Simulation summary

At the r2SCAN+rVV10 shifted to the HSE06 gap level, antifluorite Rb₂S [Fm-3m] shows a direct optical absorption onset E_onset at 10 μm⁻¹ of 3.92 eV, a direct contribution to the absorption coefficient at 589 nm of 0.00 per μm and a maximum theoretical PV efficiency for a 0.5-micrometer-thick absorber (direct absorption only) of 1.5 %.
At the r2SCAN level, monoclinic PbCrO₄ shows a ΔEf of -1.76 eV/atom. Experiment gives it a formation enthalpy of -930.9 kJ/mol (298.15 K).
At the r2SCAN level, Y₃Mg₂AgAu₂In [Amm2] shows a free-carrier plasma energy without interband screening of 3.73 eV, a minimum unscreened plasma energy over polarizations of 2.82 eV, a lowest volume plasmon energy Ep of 12.09 eV, a Q_LSP (−ε′/ε″) at 633 nm of 0.28, a solar absorptance αs (opaque) of 39 % and a T_vis of a 10 nm film of 26 %.
According to r2SCAN, ordered Ba₀.₀₅Ca₀.₉₅ [P4/mmm] (remark: metallic, and in good metals electrons carry most of the heat) has a B/G of 2.03, a speed of longitudinal sound waves of 4.08 km/s, a S-wave velocity VS of 2.23 km/s, an average speed of sound of 2.48 km/s, a Debye temp. of 209 K and a κ_min of 0.38 W/(m K).
At the r2SCAN level, Y6Ru2Ga [Immm] shows an interband imaginary permittivity ε″ at 0.5 eV of 57, an interband imaginary permittivity ε″ at 0.75 eV of 36, an interband imaginary permittivity ε″ at 1 eV of 35, an interband imaginary permittivity ε″ at 1.25 eV of 32, an interband imaginary permittivity ε″ at 1.5 eV of 28 and an interband imaginary permittivity ε″ at 2 eV of 21.
At the r2SCAN+U level, CrTi₃V₂(PO₄)₆ [R3] shows an energy separation to the next valence band of the same spin of 0.60 eV and an absolute VBM↑–VBM↓ separation of 0.25 eV.
According to r2SCAN+rVV10, C13H10Cl2N2O [P-1] has an energy separation between the two highest valence bands of 0.00 eV.
At the r2SCAN level, Mn₂Co₂Ir₂AlSi [P-4m2] shows a free-carrier plasma energy without interband screening of 3.28 eV, a lowest volume plasmon energy Ep of 20.07 eV, a solar absorptance αs (opaque) of 53 %, a T_vis of a 10 nm film of 26 %, a width of the photon-energy range with hyperbolic dispersion of 0.00 eV and an average interband dielectric loss factor ε″ over the 800–2500 nm band of 18.
According to r2SCAN, MgAlB₄ [Immm] has a minimum B–B interatomic distance of 1.75 Å, a shortest Al–B bond length of 2.41 Å and a shortest Mg–B bond length of 2.42 Å.
According to r2SCAN, Pr₂Mn₃Sb₄S₁₂ [P-1] has a B/G of 1.65, a speed of longitudinal sound waves of 4.02 km/s, a S-wave velocity VS of 2.33 km/s, an average speed of sound of 2.59 km/s, a Debye temp. of 272 K and a κ_min of 0.60 W/(m K).
According to r2SCAN+U+rVV10 shifted to the HSE06 gap, CsMnBr₃ [R-3m] has a direct optical absorption onset E_onset at 1 μm⁻¹ of 4.71 eV, a computed absorption edge offset above Eg of 0.08 eV, a direct optical absorption onset E_onset at 10 μm⁻¹ of 5.12 eV, a direct contribution to the absorption coefficient at 589 nm of 0.00 per μm and a maximum theoretical PV efficiency for a 0.5-micrometer-thick absorber (direct absorption only) of 0.0 %.
At the HSE06 level, Bi₆MgO₄(AsO₄)₄ [P-1] shows a computed bandgap energy of 4.71 eV.